Computed values

Zr$_{2}$MgSc$_{2}$ (P$\bar{3}$m1, #164) was studied in r2SCAN meta-GGA, where its density of states at the Fermi energy equals 0.74 per eV per atom. Within r2SCAN meta-GGA, Ir$_{3}$RuHf$_{4}$ (I4/mmm, #139) is found to have a density of states at the Fermi energy of 0.49 per eV per atom.